{"compound": "ThBi", "space_group": "P63/mmc", "method": "PBEsol", "density [g/cm³]": 10.80, "mean distance to the nearest neighbour [Å]": 3.241, "lattice constant a [Å]": 4.461, "lattice constant c [Å]": 7.866, "shortest distance from Bi to another atom [Å]": 3.241}
{"compound": "rock-salt cadmium monoxide", "system": "+1.6% biaxial strain in the (001) plane", "method": "r²SCAN", "density [g/cm³]": 7.956, "mean distance to the nearest neighbour [Å]": 2.326, "shortest distance from O to its first shell of neighbours [Å]": 2.326, "longest distance from O to its first shell of neighbours [Å]": 2.400, "strain normal to the (001) plane [%]": -1.515, "measured": "unstrained CdO (rock-salt, Fm-3m): density 8.2 g/cm³"}